K2Sn2S5 (C2/c) | LDA | average volume per atom 25 Å³/atom
CoCO3 (R-3c) | optB88-vdW (remark: in its own antiferromagnetic order) | net spin moment 0.0 μB per atom